First-principles data

tetragonal Zr$_{2}$PbAsTe$_{2}$ in #115 by rVV10 → elastic constant C33 140.8 GPa, elastic constant C44 33.16 GPa, Poisson's ratio (Hill average) 0.311, longitudinal speed of sound in a polycrystal 3.954 km/s, transverse speed of sound in a polycrystal 2.071 km/s, elastic Debye temperature 235.7 K